Simulation summary

Within WC, C₃Si₅ [R3m, No. 160] is found to have a density of states within about 0.2 eV of the Fermi level of 0.198 states/eV per atom.

CrN₂W [Pmm2, No. 25] was studied in revPBE, where its density of states within about 0.2 eV of the Fermi level equals 0.619 states/eV per atom and its mean Fermi velocity equals 3.393 10⁵ m/s.

MgGaB2C2 [Pmm2] was studied in DFT (PBEsol), where its density of states within about 0.2 eV of the Fermi level equals 0.175 states/eV per atom.

Within r2SCAN meta-GGA, AuPd₃ [Pm3̄m, No. 221] (lattice fixed to that of Cu₃Au) (remark: doubtful) is found to have a density of states within about 0.2 eV of the Fermi level of 0.957 states/eV per atom.

Within DFT (PBEsol), Si₂V₂Zr [I4/mmm, No. 139] (lattice fixed to that of Co₂ZrSi₂) is found to have a density of states within about 0.2 eV of the Fermi level of 0.369 states/eV per atom, a Drude plasma energy (mean over directions) of 2.970 eV, a Drude plasma energy (in the basal plane) of 2.994 eV, a Drude plasma energy (along c) of 2.921 eV, a resistivity times mean free path, ρλ (mean over directions) of 22.29 10⁻¹⁶ Ω m² and a resistivity times mean free path, ρλ (in the basal plane) of 21.77 10⁻¹⁶ Ω m².

CuO₂Sn [P4mm, No. 99] was studied in rev-vdW-DF2 (remark: doubtful), where its density of states within about 0.2 eV of the Fermi level equals 0.409 states/eV per atom and its mean Fermi velocity equals 3.448 10⁵ m/s.

AgTaW₃ [Cm, No. 8] (ε = +2% along [001], all other strain components zero) was studied in DFT (PBE) (remark: doubtful: the average over energy may be far from the value at the Fermi level itself, and can even change the other way), where its density of states within about 0.2 eV of the Fermi level equals 0.660 states/eV per atom.

Nb₂Ru₅Ti₃ [P2/m, No. 10] (ε_[100] = +0.8%, uniaxial) was studied in AM05, where its density of states within about 0.2 eV of the Fermi level equals 0.728 states/eV per atom.

Within DFT (PBE), TaMoN2 [P-6m2] is found to have a density of states within about 0.2 eV of the Fermi level of 0.451 states/eV per atom and a mean Fermi velocity of 4.800 10⁵ m/s.

Within PBE+D3(BJ), C₃GeSi₃Sn [P3m1, No. 156] is found to have a density of states within about 0.2 eV of the Fermi level of 0.153 states/eV per atom.

Within DFT (PBE), BiO₃Ti [Pm3̄m, No. 221] is found to have a density of states within about 0.2 eV of the Fermi level of 0.475 states/eV per atom.

Within DFT (PBEsol), ordered Hf₀.₅Zr₀.₅N [P6̄m2, No. 187] (+0.8% isotropic strain within the (0001) plane) is found to have a density of states within about 0.2 eV of the Fermi level of 0.253 states/eV per atom, an energy relative to the unstrained cell of 2.559 meV/atom and a mean in-plane stress, positive in tension of 4.913 GPa.

Within DFT (PBE), YFe2 [Fd-3m] (on the lattice of ZrFe2) is found to have a density of states within about 0.2 eV of the Fermi level of 0.769 states/eV per atom, a spin polarisation near the Fermi level of 1.90 % and a largest spin moment on one atom of 1.551 μB. As measured, unstrained YFe2 (MgCu2 type, Fd-3m) has an ordered moment of 1.77 μB (for Fe).

Within DFT (PBE), B₂Nb [P6/mmm, No. 191] (under 16 GPa pressure) is found to have a density of states within about 0.2 eV of the Fermi level of 0.321 states/eV per atom and a mean Fermi velocity of 8.557 10⁵ m/s.

Within DFT-LDA, CuIn [P4/mmm, No. 123] (input structure: Cmmm, No. 65) is found to have a density of states within about 0.2 eV of the Fermi level of 0.364 states/eV per atom.

Cu₂NiZn [P4/mmm, No. 123] (ε_[001] = -1.5%, uniaxial) was studied in DFT (PBEsol), where its density of states within about 0.2 eV of the Fermi level equals 0.278 states/eV per atom, its mean Fermi velocity equals 6.504 10⁵ m/s, its energy relative to the unstrained cell equals 1.027 meV/atom and its uniaxial stress, positive in tension equals -1.840 GPa.

CSi₇ [P4̄3m, No. 215] was studied in DFT (PBEsol) (remark: doubtful), where its density of states within about 0.2 eV of the Fermi level equals 0.057 states/eV per atom.

Within DFT (PBE), PtSn₂ [I4/mmm, No. 139] is found to have a density of states within about 0.2 eV of the Fermi level of 0.531 states/eV per atom and a mean Fermi velocity of 8.483 10⁵ m/s.

bct Sn [I4/mmm, No. 139] (+1.2% isotropic strain within the (110) plane) was studied in DFT (PBEsol), where its density of states within about 0.2 eV of the Fermi level equals 0.519 states/eV per atom, its mean Fermi velocity equals 15.40 10⁵ m/s and its mean in-plane stress, positive in tension equals 0.716 GPa.

Within rVV10, VMoCl6 [P-31m] (-2% biaxial strain in the (10-10) plane) is found to have a density of states within about 0.2 eV of the Fermi level of 0.602 states/eV per atom, a spin polarisation near the Fermi level of 80.86 %, a largest spin moment on one atom of 1.402 μB, an energy relative to the unstrained cell of 4.111 meV/atom and a mean in-plane stress, positive in tension of -1.515 GPa.

Within DFT (PBE), Al₄Au₄BaZr [P4mm, No. 99] (under 4 GPa pressure) is found to have a density of states within about 0.2 eV of the Fermi level of 0.505 states/eV per atom.

Se₄SnZr [P2/m, No. 10] was studied in DFT-LDA, where its density of states within about 0.2 eV of the Fermi level equals 0.263 states/eV per atom.

Within rev-vdW-DF2, CdS₂Sn [P4mm, No. 99] (remark: doubtful) is found to have a density of states within about 0.2 eV of the Fermi level of 0.128 states/eV per atom.

Within DFT (PBE), B₂CoFe₂Mn [Cm, No. 8] (+0.8% isotropic strain within the (001) plane) is found to have a density of states within about 0.2 eV of the Fermi level of 0.761 states/eV per atom, a spin polarisation near the Fermi level of -13.93 %, a largest spin moment on one atom of 1.959 μB, an energy relative to the unstrained cell of 1.758 meV/atom and a mean in-plane stress, positive in tension of 3.745 GPa.

Fe₃MnNi₂Pd₂ [P4mm, No. 99] was studied in DFT (PBEsol), where its density of states within about 0.2 eV of the Fermi level equals 0.783 states/eV per atom, its spin polarisation near the Fermi level equals -58.24 % and its largest spin moment on one atom equals 3.467 μB.

HgInO₂ [P4mm, No. 99] (lattice fixed to that of AuInO₂) was studied in PBE+D3(BJ), where its density of states within about 0.2 eV of the Fermi level equals 0.353 states/eV per atom.

Within WC, Ni [Im-3m] is found to have a density of states within about 0.2 eV of the Fermi level of 1.805 states/eV per atom and a mean Fermi velocity of 2.962 10⁵ m/s.

Within RPBE, MnRhNiGe [F-43m] (on the lattice of MnRhNiSn) is found to have a density of states within about 0.2 eV of the Fermi level of 0.934 states/eV per atom, a mean Fermi velocity of 3.188 10⁵ m/s, a spin polarisation near the Fermi level of -37.09 % and a largest spin moment on one atom of 4.007 μB.

Within DFT (PBEsol), C₂HfTa [R3̄m, No. 166] is found to have a density of states within about 0.2 eV of the Fermi level of 0.278 states/eV per atom, a mean Fermi velocity of 7.466 10⁵ m/s, a Drude plasma energy (mean over directions) of 6.284 eV, a Drude plasma energy (in the basal plane) of 6.178 eV, a Drude plasma energy (along c) of 6.489 eV and a resistivity times mean free path, ρλ (mean over directions) of 10.07 10⁻¹⁶ Ω m².

Within DFT (PBEsol), ThCr2Si2-type BaPd2As2 [I4/mmm] (+3.6% biaxial strain in the (001) plane) is found to have a density of states within about 0.2 eV of the Fermi level of 0.441 states/eV per atom, an energy relative to the unstrained cell of 20.22 meV/atom and a mean in-plane stress, positive in tension of 4.241 GPa.

CoCu₂Pt [P2/m, No. 10] was studied in WC, where its density of states within about 0.2 eV of the Fermi level equals 0.992 states/eV per atom, its mean Fermi velocity equals 2.803 10⁵ m/s, its spin polarisation near the Fermi level equals -56.44 % and its largest spin moment on one atom equals 1.705 μB.

CdN₂Si [P6̄m2, No. 187] (lattice fixed to that of ZnSiN₂) was studied in DFT (PBE), where its density of states within about 0.2 eV of the Fermi level equals 0.429 states/eV per atom and its mean Fermi velocity equals 3.989 10⁵ m/s.